DFT results

At the r2SCAN+rVV10 level, the reaction CCTBA → Co2(CO)5(C6H10)* + CO* (CCTBA = dicobalt hexacarbonyl tert-butylacetylene) at a full inhibitor layer of aniline (bound by aniline → C6H6N* + ½ H2; 4.5 per nm²) on pristine (100) surface of TiN (slab cell with a surface area of 1.78 nm²) (remark: not checked against measurements; from a constrained structure, not a true saddle) shows a ΔE‡ relative to the separated reactants of 4.45 eV, an activation barrier relative to the adsorbed state of 5.07 eV and a shift of the transition-state energy by the inhibitor, inhibited less uninhibited surface, each at its best site of 6.42 eV.

According to HSE06-D3(BJ)//r2SCAN+rVV10, the reaction O-H* + Hf(NMe2)4 → O-Hf(NMe2)3* + HNMe2 (Hf(NMe2)4 = tetrakis(dimethylamido)hafnium) at a full inhibitor layer of (dimethylamino)dimethyl(3,3,3-trifluoropropyl)silane (bound by SiMe2(C2H4CF3)(NMe2) + H* → SiC5H10F3* + C2H7N; 1.7 per nm²) on a-HfO2 (6.7 OH/nm²) (slab cell with a surface area of 1.19 nm²) (remark: not checked against measurements; a surface atom is drawn up, over an unknown barrier; one patch of a glass that a learned potential made; the top may be a constrained point on the way into the layer) has a ΔE‡ relative to the separated reactants of 0.32 eV and a shift of the transition-state energy by the inhibitor, inhibited less uninhibited surface, each at its best site of 2.37 eV.

At the optB88-vdW//r2SCAN+rVV10 level, the reaction HfCp2Cl2 → C10H9Cl2Hf* + H* (by C-H scission; HfCp2Cl2 = dichlorobis(cyclopentadienyl)hafnium) at a full inhibitor layer of butanethiol (bound by BuSH → C4H9S* + ½ H2; 6.1 per nm²) on clean (110) surface of tungsten (slab cell with a surface area of 1.48 nm²) (remark: not checked against measurements; from a constrained structure, not a true saddle; the inhibitors move aside, over an unknown barrier) shows a ΔE‡ relative to the separated reactants of 6.86 eV, an activation barrier relative to the adsorbed state of 7.38 eV and a shift of the transition-state energy by the inhibitor, inhibited less uninhibited surface, each at its best site of 8.40 eV.

At the rev-vdW-DF2//r2SCAN+rVV10 level, the reaction [C4H9S]* + HfCl4 → Cl* + [C4H9S]HfCl3 at a full inhibitor layer of butanethiol (bound by BuSH → C4H9S* + ½ H2; 5.6 per nm²) on bare Cu(110) (1.08 nm² cell) (remark: not checked against measurements; from a constrained structure, not a true saddle; the top may be a constrained point on the way into the layer) shows a ΔE‡ relative to the separated reactants of 1.57 eV.